Simulation summary

According to r²SCAN, an O atom (bonded to 2 Ga and 2 Zn; 2.48 Å from the defect) at interstitial H (charge +1; as a hydroxyl; nearest metals Ga at 2.3 Å, Zn at 2.5 Å, Zn at 2.6 Å, Ga at 2.6 Å and Zn at 2.8 Å) in a-InGaZnO4 cooled at a rate of 270 × 10¹² K/s (remark: not checked against measurements; a learned potential made the glass; includes a lasting rearrangement of the glass; without the cell's charged background, about 0.2 eV higher per unit of positive charge; with the core hole its sign may differ) has an initial-state O 1s binding energy relative to the average for oxygen in the defect-free film of 0.12 eV and an O 1s binding energy shift without final-state effects, relative to the same atom in the absence of the defect of 0.07 eV.